First-principles data

Crystal & Space group & Method & Remark & Result \\
\hline
NiRh$_{3}$Ag$_{2}$Cu$_{6}$ & No. 107 & HSE06 & - & total magnetic moment per atom 0.3 μ_B/atom \\
Ta$_{5}$W$_{3}$ & No. 229 & vdW-DF3-opt2 & doubtful & ΔE$_{mix}$ vs. Im$\bar{3}$m W and Im$\bar{3}$m Ta -72.86 meV atom⁻¹ \\